- Hf2ZrS2Se2Te2 in C2: r2SCAN+D3(BJ) energy of mixing ΔE_mix (reference states: Hf3S2Se2Te2 and Zr3S2Se2Te2, both in space group C2) 0.478 meV/atom